With r2SCAN+U and HSE06, we obtain for CuFeV4O12 (copper iron vanadium oxide) [C2] an elastic constant (C44) of 27.2 GPa, an elastic constant (C55) of 32.2 GPa, an elastic constant (C66) of 37.0 GPa, an elastic constant (C15) of 0.6 GPa, an elastic constant (C25) of -3.8 GPa and an elastic constant (C35) of -4.2 GPa. With r2SCAN+rVV10 and r2SCAN, we obtain for Cd3ZnTe4 (cadmium zinc telluride) [P-43m] an elastic constant (C11) of 57.7 GPa, an elastic constant (C12) of 38.7 GPa and an elastic constant (C44) of 21.8 GPa.